{"compound": "K3AlGa2Sb3H3", "space_group": "Cm", "method": "HSE06 hybrid DFT", "remark": "doubtful: it includes the strain energy of another functional's geometry", "mixing energy relative to KAlSbH and KGaSbH in the R3m structure [meV per atom]": 0.950}